[r2SCAN+SOC] SbTi3(101) (space group I4/mcm, No. 140), 11.6-Å-thick slab (remark: doubtful: it includes the strain energy of another functional's geometry): γ_surf = 1.6 J/m2
[HSE03] Au3In (space group Pmmn, No. 59): theoretical band-gap energy = 0.0 eV
[hybrid DFT (HSE06)] CGaMo2 MAX phase, sodium substitutional on molybdenum (Na_Mo), 1/16 substitution: DOS within ~0.4 eV of E_F = 0.393 states/eV per atom
[EAM (force field)] TaPt2Ni (space group Pmmn): lowest q = 0 optical phonon frequency ν_opt (minus sign if imaginary) = 56.45 cm⁻¹